DFT results

compound	symmetry	case	functional	remark	result
Hf2CN4	P-3m1	+2% biaxial strain in the (0001) plane	HSE06	-	calculated smallest direct gap 3.627 eV; hole mass (harmonic mean over directions) 1.052 m_e; mean in-plane stress, positive in tension 6.001 GPa
Ag4Cu3Al	I4/mmm, #139	-	PET-OMAD-S (machine-learned potential)	-	elastic constant C44 64.65 GPa; Poisson's ratio (Hill average) 0.352; longitudinal speed of sound in a polycrystal 4.372 km/s; transverse speed of sound in a polycrystal 2.088 km/s; elastic Debye temperature 287.3 K
HfZrS3Se	Pm	-	rev-vdW-DF2	-	volume 23 Å³ per atom
Nb2Cu	I4/mcm, #140	-	r2SCAN	-	density 8.624 g/cm³; mean distance to the nearest neighbour 2.588 Å; lattice constant a 6.302 Å; lattice constant c 4.836 Å; mean distance from the Cu site to its 10 nearest neighbours 2.622 Å
CaGaNO	Pca21, #29	-	mBJ	-	mean electron mass 0.42 electron masses
Pb4N2HBr	R-3m, #166	-	TASK	-	density of states within about 0.2 eV of the Fermi level 0.072 states/eV per atom
TiIr2	Fd-3m, #227	-	LDA	-	density of states within about 0.2 eV of the Fermi level 1.260 states/eV per atom
Mg3In2Pb3	Immm	-	PET-OMAD-S (machine-learned potential)	without LO-TO splitting	top optical phonon 169 cm⁻¹
LaZn3Al	I4mm, #107	at 8 GPa	r2SCAN	-	change in volume -8.323 %
CuSnF6	I4/m, #87	-	optB88-vdW	-	largest spin moment on one atom 0.730 μB
D03 Fe3Ga	-	-	WC	-	energy of formation -0.1 eV per atom
Cs3MoO8	I-42m, #121	-	PET-OMat-S (machine-learned potential)	-	volume 20 Å³ per atom